Computed values

Task: estimate the r²SCAN+rVV10 result for amorphous hafnium lanthanum titanium aluminum oxide (La/(Hf+La+Ti+Al) = 0.31, Ti/(Hf+La+Ti+Al) = 0.17, Al/(Hf+La+Ti+Al) = 0.16) (remark: a learned potential made the glass).
Answer: density 6.677 g/cm³, Young's modulus 120 GPa, mean coordination of the cations 6.22, mean bond length 2.192 Å and formation energy -3.62 eV/atom

Task: estimate the r²SCAN with HSE06's shift result for amorphous tantalum titanium zirconium yttrium oxide (Ti/(Ta+Ti+Zr+Y) = 0.27, Zr/(Ta+Ti+Zr+Y) = 0.27, Y/(Ta+Ti+Zr+Y) = 0.15) (remark: a learned potential made the glass).
Answer: calculated Tauc gap 4.30 eV and refractive index at 633 nm 2.177

Q: What does r²SCAN+rVV10 give for amorphous Te-Ge-Sb (9 at.% Ge and 5 at.% Sb, balance Te) (remark: a learned potential made the glass)?
A: The density is 5.671 g/cm³, the Young's modulus is 20.7 GPa, the mean coordination is 2.42, the mean bond length is 2.792 Å and the formation energy is 0.0863 eV/atom.

Task: estimate the r²SCAN result for amorphous lanthanum aluminum oxide (La0.6Al0.4O1.5) (remark: a learned potential made the glass).
Answer: static dielectric constant 18.9

Task: estimate the r²SCAN result for amorphous ZTO (Sn:Zn = 51:49) (remark: a learned potential made the glass).
Answer: static dielectric constant 13.6

Task: estimate the r²SCAN with HSE06's shift result for amorphous aluminum titanium lanthanum strontium oxide (Ti/(Al+Ti+La+Sr) = 0.25, La/(Al+Ti+La+Sr) = 0.11, Sr/(Al+Ti+La+Sr) = 0.05) (remark: a learned potential made the glass).
Answer: calculated Tauc gap 4.56 eV and refractive index at 633 nm 1.869

Task: estimate the r²SCAN+rVV10 result for amorphous bismuth zirconium niobium oxide (Zr/(Bi+Zr+Nb) = 0.38, Nb/(Bi+Zr+Nb) = 0.09) (remark: a learned potential made the glass).
Answer: density 7.076 g/cm³, Young's modulus 70.1 GPa, mean coordination of the cations 5.69, mean bond length 2.201 Å and formation energy -2.44 eV/atom

Task: estimate the r²SCAN result for amorphous indium germanium tin oxide (Ge/(In+Ge+Sn) = 0.26, Sn/(In+Ge+Sn) = 0.05) (remark: a learned potential made the glass).
Answer: static dielectric constant 13.8

Task: estimate the r²SCAN result for amorphous hafnium zirconium silicon oxide (Hf0.6Zr0.25Si0.15O2) (remark: a learned potential made the glass).
Answer: static dielectric constant 17.5

Q: What does r²SCAN give for amorphous silicon calcium oxide (Si0.95Ca0.05O1.95) (remark: a learned potential made the glass)?
A: The static dielectric constant is 4.50.

Task: estimate the r²SCAN result for amorphous aluminum silicon strontium oxide (Si/(Al+Si+Sr) = 0.4, Sr/(Al+Si+Sr) = 0.08) (remark: a learned potential made the glass).
Answer: calculated gap with tail states 4.46 eV

Q: What does r²SCAN+rVV10 give for amorphous In41Sn40Ga19 oxide (remark: a learned potential made the glass)?
A: The density is 6.490 g/cm³, the Young's modulus is 116 GPa, the mean coordination of the cations is 5.57, the mean bond length is 2.079 Å and the formation energy is -1.81 eV/atom.

Q: What does r²SCAN give for amorphous Se-In-Ge (17 at.% In and 15 at.% Ge, balance Se) (remark: a learned potential made the glass)?
A: The static dielectric constant is 12.5.

Task: estimate the r²SCAN result for amorphous W63Mo22B15 (remark: a learned potential made the glass).
Answer: density 15.54 g/cm³, mean coordination 12.4, mean bond length 2.786 Å and formation energy 0.249 eV/atom

Q: What does r²SCAN with HSE06's shift give for amorphous zinc niobium tantalum zirconium oxide (Nb/(Zn+Nb+Ta+Zr) = 0.26, Ta/(Zn+Nb+Ta+Zr) = 0.25, Zr/(Zn+Nb+Ta+Zr) = 0.22) (remark: a learned potential made the glass)?
A: The calculated Tauc gap is 4.49 eV and the refractive index at 633 nm is 2.120.

Task: estimate the r²SCAN+rVV10 result for amorphous Se-Ge-Te (10 at.% Ge and 5 at.% Te, balance Se) (remark: a learned potential made the glass).
Answer: density 4.279 g/cm³, Young's modulus 11.8 GPa, mean coordination 2.21, mean bond length 2.390 Å and formation energy 0.00396 eV/atom

Task: estimate the r²SCAN result for amorphous Mg47Al34Hf19 oxide (remark: a learned potential made the glass).
Answer: static dielectric constant 11.4

Q: What does r²SCAN with HSE06's shift give for amorphous IZO (Zn:In = 59:41) (remark: a learned potential made the glass)?
A: The refractive index at 633 nm is 2.157.

Task: estimate the r²SCAN+rVV10 result for amorphous Te-Se-As (36 at.% Se and 23 at.% As, balance Te) (remark: a learned potential made the glass).
Answer: density 5.037 g/cm³, Young's modulus 17.0 GPa, mean coordination 2.32, mean bond length 2.585 Å and formation energy 0.0497 eV/atom

Q: What does r²SCAN+rVV10 give for amorphous Ge-Te-Se (37 at.% Te and 20 at.% Se, balance Ge) (remark: a learned potential made the glass)?
A: The density is 5.152 g/cm³, the Young's modulus is 26.6 GPa, the mean coordination is 2.86, the mean bond length is 2.594 Å and the formation energy is -0.0224 eV/atom.

Task: estimate the r²SCAN with HSE06's shift result for amorphous zinc tin magnesium oxide (Sn/(Zn+Sn+Mg) = 0.34, Mg/(Zn+Sn+Mg) = 0.22) (remark: a learned potential made the glass).
Answer: refractive index at 633 nm 1.986

Q: What does r²SCAN with HSE06's shift give for amorphous AlCaSiON (16.8 at.% Al, 15.9 at.% Ca, 10.3 at.% Si, 47.3 at.% O and 9.7 at.% N) (remark: a learned potential made the glass)?
A: The calculated Tauc gap is 5.16 eV and the refractive index at 633 nm is 1.742.

Q: What does r²SCAN give for amorphous hafnium yttrium aluminum oxide (Y/(Hf+Y+Al) = 0.35, Al/(Hf+Y+Al) = 0.11) (remark: a learned potential made the glass)?
A: The static dielectric constant is 19.1.

Task: estimate the r²SCAN+rVV10 result for amorphous Sb31Si6Se57Te6 (remark: a learned potential made the glass).
Answer: density 4.948 g/cm³, Young's modulus 17.8 GPa, mean coordination 2.56, mean bond length 2.590 Å and formation energy -0.208 eV/atom